Formula  Space group  System  Theory  Remark  Result
ordered Sn0.25Si0.25Ge0.5  P3m1  +2% biaxial strain in the (0001) plane  DFT (r2SCAN)  -  elastic strain energy 9.085 meV atom⁻¹; avg. in-plane stress (+ = tension) 2.942 GPa
PbRe2O6  P-31m  -  SOGGA  -  calculated Eg 0.00 eV
InMgBi  F-43m  at 3 GPa  DFT (r2SCAN)  without LO-TO splitting  maximum zone-center phonon frequency (no LO-TO splitting) 155 cm^-1
HgZn2Sn2Te5  Imm2  -  PET-OMAD-S (machine-learned potential)  -  average volume per atom 26.7 Å3/atom
K2SCl6  Fm-3m  -  DFT-PBEsol  -  average electron effective mass 0.47 m₀
D019 Ti3Ga  P63/mmc  -  PBEsol+DMFT  -  largest lasting magnetic moment of any d shell in the paramagnetic regime 0.177 Bohr magnetons; largest instantaneous d-shell magnetic moment 1.668 Bohr magnetons; mass enhancement m*/m 1.240
SrLaNO  R3m  -  PET-OMat-S (machine-learned potential)  -  average volume per atom 18.4 Å3/atom
In2Sc2Zr  I4/mmm  -  AM05  -  electronic density of states near the Fermi level (within about 0.2 eV) 1.058 states/eV per atom
Hf3Ru6In2Ga  Immm  -  optB88-vdW  -  calculated Eg 0.00 eV
Zn3CuO4  Pm-3m  -  r2SCAN+D3(BJ)  -  calculated Eg 0.00 eV
Ca2MoO5  C2  at 9 GPa  hybrid DFT (HSE06)  -  average volume per atom 13.7 Å3/atom
Na3PSe4  Pmn21  -  PET-MAD-S 1.6 (machine-learned potential)  -  lowest zone-center optical phonon frequency (negative if imaginary) 15.45 cm^-1